{"compound": "surface reaction PO(ads) → O(ads) + P(ads) on Ir(211)", "method": "rev-vdW-DF2", "remark": "this method missed its lab check", "forward activation barrier from the adsorbed reactant [eV]": 0.74}
{"compound": "electron-impact fragmentation of SnCl3(NH2) gas into the cation SnCl2(NH2)⁺ and the atomic anion Cl⁻", "method": "CCSD(T)//ωB97X-D3(BJ)", "remark": "not checked against measurements", "thermodynamic energy threshold E_thr at 0 K [eV]": 8.10}
{"compound": "gas-phase reaction Ru(EtCp)(dmpd) + NH3 → Ru(dmpd)(NH2) + EtCpH", "system": "dmpd: 2,4-dimethylpentadienyl", "method": "ωB97M-V//PBE0-D3(BJ)", "remark": "not checked against measurements", "298 K reaction enthalpy [kJ mol⁻¹]": 250.4, "reaction free energy at 298 K and 1 bar [kJ mol⁻¹]": 234, "reaction free energy at 500 K and 1 bar [kJ mol⁻¹]": 223, "reaction free energy at 700 K and 1 bar [kJ mol⁻¹]": 212}
{"compound": "gas-phase reaction AsCl2(OEt) → AsCl2 + OEt", "method": "a collision-limit estimate on ωB97M(2)//PBE0-D3(BJ)", "remark": "not checked against measurements", "log10 of an upper bound on the high-pressure rate constant in s⁻¹ at 200 °C": -15.4, "log10 of an upper bound on the high-pressure rate constant in s⁻¹ at 300 °C": -9.2, "log10 of an upper bound on the high-pressure rate constant in s⁻¹ at 400 °C": -4.9}
{"compound": "gas-phase dissociative ionization e⁻ + RhCp(CO)(PMe3) → Rh(CO)(PMe3) + Cp⁺ + 2 e⁻", "method": "B2GP-PLYP-D3(BJ)//ωB97X-D3(BJ)", "remark": "not checked against measurements", "thermodynamic energy threshold E_thr at 0 K [eV]": 12.27}
{"compound": "Al(CH3O)(CH3)(ads) → Al(CH3)(ads) + CH3O(ads) on Al3Ta(110) with Al termination", "method": "rev-vdW-DF2", "remark": "this method puts whole depositions too far uphill", "ΔE of reaction with adsorbates at infinite separation [eV]": 0.65}
{"compound": "Mo", "space_group": "Im-3m", "system": "free-standing 1.1 nm thick (100) film, 7-atomic-layer slab, ordered N adsorption on the top side at a coverage of 10.1 × 10¹⁴ atoms/cm², conduction along [001] at 300 K", "method": "PBEsol on rescaled r2SCAN geometries", "remark": "not checked against measurements", "ballistic-limit G/W [G₀/nm]": 12.2, "conductance per unit cross-section in the ballistic limit [×10¹⁵ S/m²]": 0.866, "specific ballistic conductance (G/A) divided by its bulk value": 0.660, "conductivity normalised by its bulk value at the same constant τ": 0.328, "relative contribution of the majority spin channel to the total ballistic conductance [%]": 52}
{"compound": "amorphous Si40O40N18C10H14 cell representing SiOCN with 11 at.% H", "system": "reaction Si-O + H2O → Si-OH + H-O of one molecule with one Si-O bond, average of 3 typical bonds", "method": "r2SCAN+rVV10", "remark": "barely checked against measurements; the glass is a bond-switching model; probably about 0.2 eV too low, to judge by coupled cluster on molecules; at some sites the attacked bond doesn't fully break", "E_TS (vs. free gas + empty glass) [eV]": 1.45, "E_TS − E(lowest state of the molecule beside the bond) [eV]": 2.11}
{"compound": "zinc-blende InP", "system": "V_In center, net spin moment: 1 μB for charge -2, 0 μB for charge -3", "method": "HISS", "ΔQ (-2/-3) [amu^½ Å]": 4.71, "maximum displacement of any atom between the q = -2 and q = -3 geometries [Å]": 0.44}
{"compound": "aqueous cleavage of the Ge-S bond of Ge(OH)3-SGeH3 (a cluster model of sulfur-passivated germanium) by HF2⁻", "system": "with 3 extra explicit water molecules and 1 M etchant, via an associative route", "method": "LC-ωPBE-D3(BJ)/SMD//B3LYP-D4", "remark": "this method missed its lab check", "Gibbs free energy barrier at 25 °C (largest rise from the reactants or any preceding minimum) [kJ mol⁻¹]": 69.9, "base-10 logarithm of the per-bond Eyring rate in s⁻¹ at 25 °C and an etchant concentration of 1 mol L⁻¹": 0.6}
{"compound": "gaseous W(C2H4)(CO)5⁺", "system": "doublet, cation of: pentacarbonyl(ethylene)tungsten", "method": "ωB97X-D3(BJ)", "W Hirshfeld charge [e]": 0.19, "net Hirshfeld charge on the ethylene ligand [e]": 0.17, "lowest sum of C and O Hirshfeld charges within one carbonyl ligand [e]": 0.08, "most positive stockholder (Hirshfeld) charge on a single carbon monoxide ligand [e]": 0.16, "Hirshfeld spin on W": 0.64, "Hirshfeld spin population on the ethylene ligand": 0.04}
{"compound": "non-crystalline In–Ga–Zn oxide with [In]:[Ga]:[Zn] = 2:1:2", "system": "O atom (of a hydroxyl; neighbours Zn at 2.11 Å (which has 4 O), In at 2.28 Å (5 O), In at 2.48 Å (5 O); H at 0.982 Å; 0.98 Å from the defect) at interstitial H (charge +1; as a hydroxyl; nearest metals In at 2.5 Å, Zn at 2.7 Å, In at 2.8 Å, Ga at 2.9 Å and In at 3.1 Å), 1 eV line broadening, absolute energy scale set by the measured peak of ZnO", "method": "r2SCAN with half a core hole", "remark": "such values missed their lab check; a learned potential made the glass", "oxygen K-edge XAS onset (0.25 Mb cross-section threshold) [eV]": 532.52, "intensity-weighted mean energy of the O K-edge absorption (528–548 eV) [eV]": 539.72, "O K-edge XAS peak position (1st of 5 peaks) [eV]": 533.9, "O K-edge NEXAFS peak energy (2nd peak out of 5) [eV]": 537.6, "O K-edge XANES peak position (peak 3 of 5) [eV]": 540.4, "O K-edge XAS peak position (4th of 5 peaks) [eV]": 544.1}
{"compound": "4H-SiC", "system": "Zr_C center, 4H polytype, C k site, charge state +1, 1 unpaired electron, Zr relaxed off-site", "method": "r2SCAN + T-matrix", "remark": "not checked against measurements; the defect's scattering is probably a little low; a weak resonance can come from the cell's size; leaves out scattering by the defect's spin or reorientation", "phonon frequency at the scattering resonance [THz]": 4.6}
{"compound": "wet-etch step in which HBr in water breaks the Ge-S bond of the GeS2 cluster model GeH2(OH)-SGeH3", "system": "1 M pre-complexed etchant, +3 explicit H2O, direct reaction, no adduct formed", "method": "PBE0-D3(BJ)/SMD//B3LYP-D4", "remark": "this method missed its lab check", "Gibbs free energy barrier at 25 °C (largest rise from the reactants or any preceding minimum) [kJ mol⁻¹]": 66.6, "per-bond log10 TST rate (rate in s⁻¹) for 1 M preassociated etchant at T = 25 °C": 1.1}
{"compound": "F-Si(100) surface (2×1, 1 F on each dimer atom)", "system": "etch step (*Si)SnF3 + HF(g) → *SiH + SnF4(g) (HF breaking the last Sn-Si back bond; once the site has reacted with 2 F2; Sn in place of the reacting Si atom), 1.18 nm² surface cell", "method": "transition-state theory on RPBE//r2SCAN+rVV10", "remark": "r2SCAN+rVV10 missed its lab check on barriers", "log₁₀[r(1 Torr, 25 °C)/s⁻¹] for reaction from the gas phase (r per free site)": -26.0, "log₁₀[r(1 Torr, 250 °C)/s⁻¹] for reaction from the gas phase (r per free site)": -13.7, "log₁₀[r(1 Torr, 600 °C)/s⁻¹] for reaction from the gas phase (r per free site)": -7.1}
{"compound": "low-density amorphous InGaZnO4 (4.75 g/cm³)", "system": "O atom (neighbours Ga at 1.84 Å (which has 4 O), Zn at 2.02 Å (4 O), In at 2.09 Å (6 O)), pristine, quenched model 3, 1 eV broadening, energies calibrated against the measured ZnO peak", "method": "r2SCAN with half a core hole", "remark": "not checked against measurements; a learned potential made the glass", "peak absorption cross section at the oxygen K edge (1st peak out of 3) [Mb]": 1.17, "O K-edge XANES peak height (absolute cross section, 2nd of 3 peaks) [Mb]": 0.53, "σ_peak (O K-edge XAS, peak 3 of 3) [Mb]": 0.49}
{"compound": "H-covered Si(001)-2×1", "system": "reaction SiCl2(g) + H* → SiHCl2* (insertion in a surface bond) at a surface Ge atom next to Si, 2.36 nm² cell", "method": "transition-state theory on ωB97M-V//r2SCAN+rVV10", "remark": "not checked against measurements", "log10[k(800 °C)/s⁻¹], starting from the adsorbed state": 9.0, "log10[k(1000 °C)/s⁻¹], starting from the adsorbed state": 9.6}
{"compound": "non-crystalline In–Ga–Zn oxide with [In]:[Ga]:[Zn] = 1:1:2", "system": "H atom (of a hydroxyl; nearest O at 0.970 and 2.63 Å; its O has Zn at 2.01 Å (which has 4 O), Zn at 2.08 Å (5 O), In at 2.36 Å (6 O)) at interstitial H (charge +1; as a hydroxyl; nearest metals Zn at 2.4 Å, Zn at 2.6 Å, Zn at 2.9 Å, In at 2.9 Å and In at 3.4 Å)", "method": "LAK on r2SCAN geometries", "remark": "such values missed their lab check, which had only other elements; a learned potential made the glass", "C_Q (e²qQ/h) of ²H [MHz]": 0.293, "asymmetry η_Q of the quadrupole coupling tensor": 0.02}
{"compound": "amorphous Ga2O3 (a-Ga2O3)", "system": "Ga atom (neighbours O at 1.90, 1.93, 1.94, 1.98 and 2.01 Å; nearest metal Ga at 2.81 Å; 5.56 Å from the defect) at interstitial H (charge 0; as a hydroxyl; nearest metals Ga at 2.4 Å, Ga at 2.6 Å, Ga at 2.6 Å, Ga at 3.2 Å and Ga at 3.2 Å)", "method": "HSE06 on r2SCAN geometries", "remark": "not checked against measurements; a learned potential made the glass; this method's Ga and In couplings were 30 to 70% too small in two measured radicals; the isotropic part lacks core polarization; this form is never the stable one in HSE06", "isotropic hyperfine parameter for ⁶⁹Ga [MHz]": 78.5, "smallest-magnitude principal component of the ⁶⁹Ga HFC tensor [MHz]": 76.5, "⁶⁹Ga hyperfine principal value (intermediate in magnitude) [MHz]": 76.8, "largest-magnitude principal component of the gallium-69 hyperfine interaction [MHz]": 82.2}
{"compound": "the aqueous cleavage of the Si-Br bond of SiH3-Br by HF", "system": "3 further explicit waters, etchant at 1 mol/L, associative path", "method": "PBE0-D3(BJ)/SMD//B3LYP-D4", "remark": "this method missed its lab check", "Gibbs free energy barrier at 25 °C (largest rise from the reactants or any preceding minimum) [kJ mol⁻¹]": 25.8, "base-10 logarithm of the per-bond Eyring rate in s⁻¹ at 25 °C and an etchant concentration of 1 mol L⁻¹": 8.3}
{"compound": "polar orthorhombic (Pca21) ZrO2 with La on 6.25% of the cation sites and Ta on 6.25% of the cation sites", "system": "(001) film, in-plane biaxial strain +2%, a single quasi-random Zr28La2Ta2O64 configuration", "method": "r2SCAN+rVV10", "remark": "not checked against measurements", "unit-cell parameter a [Å]": 5.396, "b-axis lattice parameter [Å]": 5.199, "c [Å]": 5.057}
{"compound": "H-covered Al(111) at a coverage of 21.8 H atoms/nm², starting from the clean surface", "system": "0.83 nm² surface cell", "method": "RPBE//r2SCAN+rVV10", "remark": "a rebuilt layer, which a real surface needn't reach; r2SCAN+rVV10 missed its lab check on level shifts", "work function (WF) [eV]": 4.18, "change in surface work function compared with the surface before modification [eV]": 0.16}
{"compound": "Hf-substituted anatase TiO2 (1 Hf on Ti sites per 8 formula units)", "system": "0% biaxially strained (101) film, P-42m structure, axes as in the parent anatase cell", "method": "PBEsol on r2SCAN+rVV10 geometries", "remark": "this method missed its lab check", "high-frequency dielectric constant along a": 6.50, "high-frequency dielectric constant along b": 6.50, "high-frequency dielectric constant along c": 5.91}
{"compound": "gaseous Ni(EtCp)(OH)⁻", "system": "anion of: (ethylcyclopentadienyl)(hydroxo)nickel", "method": "ωB97M-V//ωB97X-D3(BJ)", "GS spin multiplicity": 2}